First-principles data

terbium-doped tetragonal Hf0.5Zr0.5O2 (space group P42/nmc) with Tb on 6.25% of its cation sites and compensating vacancies on 1.56% of its O sites, zero pressure, one Hf15Zr15Tb2O63 SQS by LDA (remark: not checked against measurements) -> mean optical permittivity 5.35
strontium-doped tetragonal Hf0.5Zr0.5O2 (space group P42/nmc) with Sr on 6.25% of its cation sites and compensating vacancies on 3.12% of its O sites, coherent with the (001) plane of the polar phase at +2% biaxial strain, in its own most stable orientation, one SQS supercell (Hf15Zr15Sr2O62) by LDA (remark: not checked against measurements; the tetragonal cell is distorted, and is tetragonal only on average) -> mean optical permittivity 5.17
polar orthorhombic (Pca21) ZrO2 with Ge on 6.25% of the cation sites and Ti on 6.25% of the cation sites, zero pressure, one Zr28Ge2Ti2O64 SQS by PBEsol (remark: not checked against measurements) -> mean optical permittivity 5.57
Hf0.25Zr0.75O2:Sr (6.25 cat%) in the monoclinic P21/c phase with compensating V_O on 3.12% of sites, zero pressure, one Zr23Hf7Sr2O62 SQS by r2SCAN (remark: not checked against measurements) -> mean optical permittivity 4.67
polar orthorhombic (Pca21) Hf0.5Zr0.5O2 with Sr on 6.25% of the cation sites and W on 6.25% of the cation sites, zero pressure, one Hf14Zr14Sr2W2O64 SQS by PBEsol (remark: not checked against measurements) -> mean optical permittivity 5.41
La–Y co-doped polar o-phase HfO2 (Pca2_1) with La on 3.12% and Y on 3.12% of cation sites, compensated by vacancies on 1.56% of O sites, zero pressure, one Hf30LaYO63 SQS by r2SCAN (remark: not checked against measurements) -> mean optical permittivity 4.67
ZrO2, tetragonal, S.G. P42/nmc, cation sites 3.12% Ga and 3.12% V, zero pressure, one Zr30GaVO64 SQS by r2SCAN+rVV10 (remark: not checked against measurements) -> mean optical permittivity 5.13
HfO2:Y,H (P21/c monoclinic) with 3.12% cation-site Y and 1.56% anion-site H, zero pressure, one Hf31YO63H SQS by LDA (remark: not checked against measurements) -> mean optical permittivity 4.96